Computed values

With r2SCAN with semicore states, we obtain for a Zn atom (bonded to 4 O at 1.88 to 2.02 Å) in reduced-density amorphous InGaZnO<sub>4</sub> (ρ = 5.53 g cm⁻³) (pristine structure from quench run 4) (remark: such values missed their lab check; a learned potential made the glass) a quadrupole coupling C_Q of ⁶⁷Zn of -20.3 MHz.